Simulation summary

Formula & Space group & Method & Remark & Result \\
\hline
Au1 Cl5 & Cmcm & r²SCAN+rVV10 & - & zz component of the Au electric-field-gradient tensor in its principal axis system -17.2 ×10²¹ V/m²; η of the EFG at Au 0.14; Au quadrupolar coupling magnitude 227 MHz; highest NQR transition frequency for Au 114 MHz \\
Fm-3m PbSe(100) on I-42m Cu2CdGeTe4(001) & - & r²SCAN+rVV10 with HSE06 band edges & this method missed its lab check & ΔE_v (PbSe relative to Cu2CdGeTe4) -0.21 eV; ΔE_c (PbSe relative to Cu2CdGeTe4) -0.51 eV \\